Crystal & Case & Method & Remark & Shortest B(adsorbate)–B(surface) bond length [Å] & Closest H(ads)–B(surf) contact [Å] & d$_{max}$(B-H) within the adsorbate [Å] \\
\hline
B-precovered Ru(0001) (23.6 B per nm²) with adsorbed BH$_3$ & 1.02 nm² of surface per periodic cell & rev-vdW-DF2 & the surface itself rearranges; the layer rearranges into a lower form than its reference; the search may have missed a lower arrangement of the layer & 1.77 & 1.26 & 1.49 \\